DFT results

We ran PBEsol on cubic ordered ScAs0.75P0.25 (Pm-3m, No. 221) and found that its longitudinal sound velocity v_l (polycrystalline) is 6.114 km/s, its aggregate shear-wave velocity V_S is 3.566 km/s and its θ_D from elastic constants is 438.4 K.